Simulation summary

Within DFT (r2SCAN), K₄Sn₂Ge₂As₂SbP (Pm, #6) (2 + 2 superlattice) is found to have an average distance d_avg from Sn to the 3 nearest atoms of 2.714 angstrom and an average distance d_avg from Ge to the 3 nearest atoms of 2.626 angstrom.